{"formula": "MgCdO2", "sg": "R3m", "case": "+3.6% biaxial strain in the (0001) plane", "xc": "r²SCAN", "V/N [Å3/atom]": 14.6}
{"formula": "monoclinic TiZr2HfN2", "sg": "Pm", "xc": "r²SCAN+SOC", "enthalpy of formation [eV/atom]": -1.37}
{"formula": "hexagonal TlY2RbTe4", "sg": "P-6m2", "xc": "vdW-DF-C09", "direction-averaged hole mass m_h (harmonic mean) [m_0]": 0.487}
{"formula": "Y4AsP2Se", "sg": "P2/m", "xc": "PET-OMat-S (machine-learned potential)", "enthalpy of formation [eV/atom]": -1.73}
{"formula": "orthorhombic LaIBr2", "sg": "Cmc2_1", "case": "+2% uniaxial strain along [100], other dimensions held", "xc": "HSE06+D3(BJ)", "lowest zone-center optical phonon frequency (negative if imaginary) [cm^-1]": 50.50}
{"formula": "hexagonal NdCsS2", "sg": "P6_3/mmc", "case": "at 3 GPa", "xc": "SOGGA", "remark": "doubtful: the run may have ended in a false, metastable or unconverged electronic or spin state", "V/N [Å3/atom]": 27.4}
{"formula": "hexagonal MgNiSc", "sg": "P-62m", "xc": "rev-vdW-DF2", "V/N [Å3/atom]": 17.4}
{"formula": "CrPdNi4", "sg": "F-43m", "case": "on the lattice of WPdNi4", "xc": "GGA-PBEsol", "calculated bandgap [eV]": 0.00}